crystal, symmetry, system, functional, remark, result
m-HfO2, -, "H-O pair (H(i)–O(i)), charge -1, C1 symmetry, local vibrational mode: the 2nd highest of 3, a bend or wag of H across its bond to O", r2SCAN meta-GGA, -, mode kinetic energy fraction on the defect H 0.95; mode kinetic energy fraction on the defect O 0.03
beta-Si3N4, P63/m, "B on Si's site next to P on Si's site, charge 0, C1 symmetry, local vibrational mode: the 5th highest of 6, in a phonon gap", r2SCAN meta-GGA, may lie within the host's longitudinal optical band, mode kinetic energy fraction on the defect B 0.26; fractional contribution to the kinetic energy of the mode from one nitrogen atom located 1.64 Å from the defect phosphorus 0.12; mode kinetic energy fraction on the defect P 0.07; fractional contribution to the kinetic energy of the mode from one nitrogen atom located 1.58 Å from the defect boron 0.04; fraction of the mode's kinetic energy on a nearby Si atom 0.03; fractional contribution to the kinetic energy of the mode from one nitrogen atom located 1.56 Å from the defect boron 0.02
4H-SiC, "P63mc, #186", "C-C pair (C(i)–C(i)), 4H polytype, charge +2, Cs symmetry, local vibrational mode: the highest of 4, shared by the defect's C and C", r2SCAN meta-GGA, -, fractional contribution of one of the defect's two carbon atoms to the kinetic energy of the mode 0.61; proportion of the vibrational mode's kinetic energy carried by the other atom of the defect's C pair 0.28; squared amplitude of the mode's normalized mass-weighted eigenvector on one C atom 1.36 Å from the defect's C 0.09; vibration angle from the c-axis for one of the two defect C atoms 36 degrees
diamond cubic Si, "Fd-3m, #227", "Se-Cl pair (Se(Si)–Cl(i)), charge +1, Cs symmetry, local vibrational mode: the only one, mainly a stretch of Si-Cl", r2SCAN meta-GGA, -, mode kinetic energy fraction on the defect Cl 0.46; squared amplitude of the normalized mass-weighted eigenvector on a Si atom 2.05 Å from the defect Cl 0.43; angular deviation from ⟨111⟩ of the motion of the chlorine atom in the defect 7 degrees
low quartz (SiO2), -, "C-C pair (CO–CSi), charge +2, C1 symmetry, local vibrational mode: the highest of 4", r2SCAN meta-GGA, -, fractional contribution of one of the defect's two carbon atoms to the kinetic energy of the mode 0.66; kinetic energy distribution (KED) fraction for the more strongly contributing of 2 O atoms located 1.26 Å from the defect C 0.17; proportion of the vibrational mode's kinetic energy carried by an O neighbour 1.26 Å away from the C of the defect (lesser share of 2 such neighbours) 0.14; vibration angle from the c-axis for one of the two defect C atoms 78 degrees
wurtzite GaN, -, "Fe-N pair (Fe(Ga)–N(i)), charge -1, Cs symmetry, local vibrational mode: the 2nd highest of 3", r2SCAN meta-GGA, may lie within the host's longitudinal optical band, fractional contribution to the kinetic energy of the mode from one nitrogen atom located 1.40 Å from the defect nitrogen 0.29; mode kinetic energy fraction on the defect N 0.28; squared amplitude of the normalized mass-weighted eigenvector on a nearby N atom (larger value of 2 such atoms) 0.14; mode kinetic energy fraction on the smaller contributor of 2 nearby N atoms 0.09; angle between the c axis and the displacement of the defect N atom 75 degrees